Computed values

* AgCu2Sn (R3m), at 2 GPa: DFT-PBEsol calculated E_gap 0.0 eV
* Ir2NiCu3 (P-3m1): DFT-PBEsol net magnetization 0.2 Bohr magnetons per atom
* Al4As2NSb (Pm): LAK calculated E_gap 0.0 eV
* CuH2 (P42/mnm): PET-MAD-S 1.6 (machine-learned potential) bulk modulus B 97 GPa
* MgPdTe4 (P2_1/c): DFT-PBEsol enthalpy of formation -0.4 eV per atom
* Cs2Sn2Cl3Br3 (Pmmm): DFT (r2SCAN) electron effective mass m* 0.15 m₀
* ordered GaAs0.8Sb0.2 (R3m), -2.4% [0001] uniaxial strain: DFT-PBEsol average volume per atom 24 Å³/atom
* LaNdH6 (R-3m), (0001) plane strained biaxially by -0.75%: PET-OMat-S (machine-learned potential) E_strained − E_unstrained 0.730 meV per atom, average in-plane stress (σ_xx + σ_yy)/2 (tensile > 0) -1.533 GPa